Calculated properties

Task: estimate the r2SCAN+rVV10 result for Au₄Ca₃Sn [R3̄m, rhombohedral].
Answer: near-Fermi-level density of states (DOS, window half-width ≈ 0.4 eV) 0.370 states/eV per atom

Task: estimate the rVV10 result for an ultrathin sheet of CrISe [Pmmn, orthorhombic] (number of layers: 1).
Answer: total magnetic moment per atom 1.0 μ_B/atom